Calculated properties

When a C vacancy near the interface of SiO2 on the polar faces of 4H-SiC (1.3 Å into the 4H-SiC from interface 1, the Si face, (0001), of 4H-SiC against SiO2, at a site bonded to 4 Si) is calculated with HISS (remark: one site in one model; a metastable level in HSE06; includes a wider rearrangement of the stack; the same calculation in HSE06 missed its lab check), the ε(0/-1) − E_VBM, 4H-SiC is 3.43 eV.